Simulation summary

| formula | symmetry | functional | result |
|---|---|---|---|
| CaPdAuGa2 | P4/nmm | DFT (r2SCAN) | Ca 3d partial density of states at the Fermi level per eV per Ca atom 0.37; Pd 4d partial density of states at the Fermi level per eV per Pd atom 0.27; Au 5d partial density of states at the Fermi level per eV per Au atom 0.093; Ga 4s partial density of states at the Fermi level per eV per Ga atom 0.041; Ga 4p partial density of states at the Fermi level per eV per Ga atom 0.48 |
| Mg8Zn2Sn | C2/m | DFT (r2SCAN) | Zn 3d partial density of states at the Fermi level per eV per Zn atom 0.005; Sn 5s partial density of states at the Fermi level per eV per Sn atom 0.034; Sn 5p partial density of states at the Fermi level per eV per Sn atom 0.44 |
| Nb2V3Mn | P6_3/mmc | DFT (r2SCAN) | Nb 4d partial density of states at the Fermi level per eV per Nb atom 0.34; V 3d partial density of states at the Fermi level per eV per V atom 0.51; Mn 3d partial density of states at the Fermi level per eV per Mn atom 0.43 |
| Ti10Ga6N | P-31m | DFT (r2SCAN) | Ti 3d partial density of states at the Fermi level per eV per Ti atom 0.87; Ga 4s partial density of states at the Fermi level per eV per Ga atom 0.006; Ga 4p partial density of states at the Fermi level per eV per Ga atom 0.14; N 2p partial density of states at the Fermi level per eV per N atom 0.067 |
| AgRh2F11 | I4/mcm | DFT (r2SCAN) | Ag 4d partial density of states at the Fermi level per eV per Ag atom 0.82; Rh 4d partial density of states at the Fermi level per eV per Rh atom 1.70; F 2p partial density of states at the Fermi level per eV per F atom 0.27 |
| Zr3Ru | P4/mmm | DFT (r2SCAN) | Zr 4d partial density of states at the Fermi level per eV per Zr atom 0.83; Ru 4d partial density of states at the Fermi level per eV per Ru atom 0.43 |
| Fr2NaCdF6 | Fm-3m | DFT (r2SCAN) | Cd 4d partial density of states at the Fermi level per eV per Cd atom 1.12; F 2p partial density of states at the Fermi level per eV per F atom 0.91 |
| RbNiNpS3 | P2_1/m | r2SCAN+rVV10 | Ni 3d partial density of states at the Fermi level per eV per Ni atom 0.56; Np 6d partial density of states at the Fermi level per eV per Np atom 0.038; Np 5f partial density of states at the Fermi level per eV per Np atom 0.55; S 3p partial density of states at the Fermi level per eV per S atom 0.062 |